Crystal; Space group; Case; Functional; Remark; Result
YWC2; Pnma; S substituting for C (next to 2 W), 1 in 16; BEEF-vdW; -; near-Fermi-level density of states (DOS, window half-width ≈ 0.4 eV) 0.317 states/eV per atom
NbHfCN; P3m1, #156; neutral hafnium vacancy (next to 6 N), 32-atom cell; PBEsol; -; near-Fermi-level density of states (DOS, window half-width ≈ 0.4 eV) 0.315 states/eV per atom
Rh-Ni-Al compound Rh2NiAl; Fm-3m, #225; platinum dopant on a nickel site, 1 in 8; PBEsol; -; "near-Fermi-level density of states (DOS, window half-width ≈ 0.4 eV) 1.093 states/eV per atom; spin polarisation near the Fermi level -34.89 %; total magnetic moment per cell 12.79 μB; maximum spin magnetic moment on a single atom 0.937 μB"
Ba2TiNbO6; Fm-3m; -; HSEsol; -; near-Fermi-level density of states (DOS, window half-width ≈ 0.4 eV) 0.195 states/eV per atom
PbO2; Pnma; Na substituting for Pb, 1 in 8; HSE06; doubtful: the cell isn't fully relaxed; near-Fermi-level density of states (DOS, window half-width ≈ 0.4 eV) 0.346 states/eV per atom
lanthanum rhodium antimonide La6RhSb2; P31m, #157; -; HISS; -; near-Fermi-level density of states (DOS, window half-width ≈ 0.4 eV) 0.988 states/eV per atom
Sn2Si5C; Pm, #6; -; r²SCAN+SOC; -; near-Fermi-level density of states (DOS, window half-width ≈ 0.4 eV) 0.197 states/eV per atom
barium gold zinc phosphide Ba3Au2Zn2P4; P-3m1, #164; silver dopant on a zinc site, 1 in 8; OFR2; -; near-Fermi-level density of states (DOS, window half-width ≈ 0.4 eV) 0.104 states/eV per atom
Si3C2Sn; P3m1; B substituting for C (site 2 of 4), 1 in 12; HSE06; -; near-Fermi-level density of states (DOS, window half-width ≈ 0.4 eV) 0.043 states/eV per atom
magnesium gold antimonide MgAuSb; I-4m2, #119; neutral gold vacancy, under -2% of biaxial strain in the (001) plane, 24-atom cell; HSE06; -; near-Fermi-level density of states (DOS, window half-width ≈ 0.4 eV) 0.118 states/eV per atom
lanthanum copper bismuth oxide La3Cu2BiO8; P4mm, #99; iron dopant on a copper site (site 1 of 2), 1 in 4; r²SCAN+rVV10; -; "near-Fermi-level density of states (DOS, window half-width ≈ 0.4 eV) 0.104 states/eV per atom; maximum spin magnetic moment on a single atom 2.729 μB"
titanium rhodium arsenide TiRhAs; Pnma, #62; manganese dopant on a titanium site, 1 in 8; r2SCAN; -; "near-Fermi-level density of states (DOS, window half-width ≈ 0.4 eV) 0.489 states/eV per atom; spin polarisation near the Fermi level 9.38 %; total magnetic moment per cell 3.431 μB; maximum spin magnetic moment on a single atom 4.035 μB"
Ti-Pt-Cu-Al compound TiPtCuAl; F-43m, #216; -; r²SCAN+SOC; -; near-Fermi-level density of states (DOS, window half-width ≈ 0.4 eV) 0.393 states/eV per atom
PtCu; I41/amd; neutral Cu vacancy, 32-atom cell; HSE06; -; near-Fermi-level density of states (DOS, window half-width ≈ 0.4 eV) 0.491 states/eV per atom
C15 TaV2; Fd-3m; Ag substituting for V, 1 in 16; HSE06; -; near-Fermi-level density of states (DOS, window half-width ≈ 0.4 eV) 0.474 states/eV per atom
WSi2C3; P3m1; -; AM05; -; near-Fermi-level density of states (DOS, window half-width ≈ 0.4 eV) 0.298 states/eV per atom